compound & symmetry & system & method & result & measured \\
\hline
Y2O3 & R-3 & temperature: 300 & Boltzmann equation in the hybrid HSE06 & mean lattice thermal conductivity at 300 K by the Boltzmann equation in HSE06 10.92 W/(m K); lattice thermal conductivity in HSE06 at 300 K in the worst direction 10.6 W/(m K); ratio of the best direction's lattice thermal conductivity to the worst's at 300 K by the Boltzmann equation in HSE06 1.05; mean width of the phonons, as a share of their frequency, at 300 K by the Boltzmann equation in HSE06 1.60 %; share of the lattice thermal conductivity that is tunnelling between modes at 300 K by the Boltzmann equation in HSE06 5.00 % & Y2O3 (cubic, Ia-3): thermal conductivity 13.5 W/(m K) (single crystal, 300 K) \\
Sb1 Sc1 Te3 & C2/c & temperature: 600, bands: hse06, carriers: holes, doping: 19 & strained cells' levels (r2SCAN, without spin-orbit coupling) & holes' deformation potential 1.6 eV & - \\
Sb1 Sc1 Se3 & R3m & temperature: 600, bands: hse06, carriers: electrons, doping: 19 & r2SCAN's bands fitted to HSE06's (with spin-orbit coupling) & band gap of the bands used, in HSE06 with spin-orbit coupling 0.98 eV & - \\
Ca7 O39 Si16 & R3 & - & DFT (PBEsol) & bulk modulus 63 GPa & - \\